DFT results

Compound & Space group & System & Theory & Result \\
\hline
CuAl2-type Ta2Ni & - & +1.5% biaxial strain in the (001) plane & hybrid DFT (HSE06) & density of states within about 0.2 eV of the Fermi level 0.701 states/eV per atom; energy relative to the unstrained cell 9.701 meV/atom; mean in-plane stress, positive in tension 6.586 GPa \\
Mg4La & I4/m & - & vdW-DF-C09 & density of states within about 0.2 eV of the Fermi level 0.477 states/eV per atom \\
La3PdAl3Si2 & P-62m & - & DFT (LDA) & density of states within about 0.2 eV of the Fermi level 0.496 states/eV per atom \\
CaNiCuSi & P6_3mc & - & WC & density of states within about 0.2 eV of the Fermi level 0.408 states/eV per atom \\
Hf3TiC4 & Pmmm & - & DFT (r2SCAN) & density of states within about 0.2 eV of the Fermi level 0.123 states/eV per atom \\
Y2PtP & Amm2 & - & DFT (LDA) & density of states within about 0.2 eV of the Fermi level 0.516 states/eV per atom; mean Fermi velocity 3.835 10⁵ m/s \\
GaP & P-6m2 & - & hybrid DFT (HSE06) & density of states within about 0.2 eV of the Fermi level 0.298 states/eV per atom; mean Fermi velocity 13.10 10⁵ m/s \\
PtCo4Pd & P2/m & on the lattice of MnCo4Pd & DFT (r2SCAN) & density of states within about 0.2 eV of the Fermi level 0.760 states/eV per atom; spin polarisation near the Fermi level -59.38 %; largest spin moment on one atom 2.019 μB \\
Ga2Te3 & R-3m & on the lattice of In2Te3 & r2SCAN-L & density of states within about 0.2 eV of the Fermi level 0.492 states/eV per atom \\
ZrB & Cmcm & - & revTPSS & density of states within about 0.2 eV of the Fermi level 0.733 states/eV per atom; mean Fermi velocity 3.574 10⁵ m/s \\
Zr2TiHfN4 & P3m1 & - & DFT (r2SCAN) & density of states within about 0.2 eV of the Fermi level 0.284 states/eV per atom \\
Ta4CuAl3 & P3m1 & - & hybrid DFT (HSE06) & density of states within about 0.2 eV of the Fermi level 0.588 states/eV per atom \\
Nb2Mo3 & R-3m & at 6 GPa & DFT (LDA) & density of states within about 0.2 eV of the Fermi level 0.575 states/eV per atom \\
Ba3AlO & Pm-3m & - & revTPSS & density of states within about 0.2 eV of the Fermi level 0.998 states/eV per atom \\
In4SSe3Te2 & R3m & - & optB86b-vdW & density of states within about 0.2 eV of the Fermi level 0.227 states/eV per atom \\
Ti3Ru5 & P-6m2 & - & DFT (r2SCAN) & density of states within about 0.2 eV of the Fermi level 1.228 states/eV per atom \\